DFT results

Calculations on Zr$_{3}$WS$_{4}$Se$_{2}$Te$_{2}$ in P3m1, #156 with r2SCAN+D3(BJ) yield an average DOS within approximately ±0.4 eV of the Fermi level of 0.481 states/eV per atom.